DFT results

formula  system  theory  remark  ΔI_IR gained per cell (equal-height single line) [km/mol]
otherwise H-covered Si(001)-2×1  gain peak (mostly the antisymmetric Ge-H stretch of GeH3 bonded to Ge) in the infrared difference spectrum (after less before, reacting groups only, field normal to the surface, 20 cm-1 line width) of the step Ge2H6(g) → Ge2H5* + H* (at the two atoms of one dimer (bare Ge and bare Ge)), 2.4 nm² cell  r2SCAN+rVV10  not checked against measurements; the product may have lower forms  80
α-cristobalite SiO2(101) with 4.9 single silanols per nm²  gain peak (mostly the Si-O stretch of O bonded to Al and Si) in the infrared difference spectrum (after less before, reacting groups only, field normal to the surface, 20 cm-1 line width) of the step Al-O-H* + HfCl4 → Al-O-HfCl3* + HCl (earlier: AlMe3 monomer binds at O-H and loses Me as CH4, then H2O replaces the grafted group's Me with OH, releasing CH4 (twice)), 1.6 nm² cell  r2SCAN+rVV10  not checked against measurements; the product may have lower forms  77
bare Mo(110) surface  gain peak (mostly the C-H stretch of CH3 bonded to Mo and Si) in the infrared difference spectrum (after less before, reacting groups only, field normal to the surface, 20 cm-1 line width) of the step SiHMe3 → SiMe3* + H*, 1.1 nm² surface cell  r2SCAN+rVV10  not checked against measurements; the product may have lower forms  5.9